* potassium dihydrogen orthovanadate in P2₁2₁2₁: r2SCAN meta-GGA stabilization energy due to electron self-trapping 1.61 eV, self-trapped electron level depth 3.54 eV, V-centered electron polaron level depth 3.54 eV
* RbKCuP in P2₁/m: r2SCAN+rVV10 density 3.39 g/cm³, E_hull (compound itself excluded from the hull) 0 meV/atom, cohesive energy 2.77 eV/atom
* ThRuSi2 in Cmcm: r2SCAN meta-GGA volume 18.5 Å³ per atom
* TbScP2 in R-3m: r2SCAN meta-GGA volume 20.9 Å³ per atom
* OsRh₅P₃ in I-4m2: r2SCAN meta-GGA volume 14.0 Å³ per atom
* Nb₄Hg₂C₃ in P-3m1: r2SCAN+rVV10 density 10.47 g/cm³, cohesive energy 6.25 eV/atom, DOS at the Fermi level 0.412 per eV per atom
* NdMg₂Ru in Cmcm: r2SCAN meta-GGA volume 22.2 Å³ per atom
* KTlF2 in P21/c: r2SCAN+rVV10 total magnetic moment per atom 0.00 μB per atom
* BiInF8 in P6222: r2SCAN+rVV10 energy separation between the highest and second-highest valence bands at the VBM k-point 0.11 eV, minimum interband spacing to the next-higher band over near-edge electron states 0.64 eV, smallest energy separation to the next band among states near the valence band maximum 0.00 eV, energy of the lowest opposite-spin conduction state above the conduction band minimum 0.00 eV, depth of the highest opposite-spin valence state below the valence band maximum 0.00 eV
* antifluorite potassium chloroplatinate in Fm-3m: vdW-DF-cx density 3.49 g/cm³, E_hull (compound itself excluded from the hull) -138 meV/atom; vs measured: density 3.499 g/cm³ (cubic, 297 K)
* phosphorus(V) oxide in Fdd2: DD-r2SCANH bandgap difference (lowest direct − fundamental, DD-r2SCANH) 0.00 eV
* (001) LiCuTe surface in P4/nmm: r2SCAN+D4 valence band maximum below the vacuum level 3.78 eV